Calculations on Al at the Σ7 (321)/[-111] symmetric tilt GB in bcc Mo (one Mo atom replaced by solute per 0.93 nm² of GB, 1.8 Å from the boundary plane) with r²SCAN (remark: this method missed its lab check) yield a segregation energy from a substitutional site in bulk Mo (negative if bound) of -0.33 eV.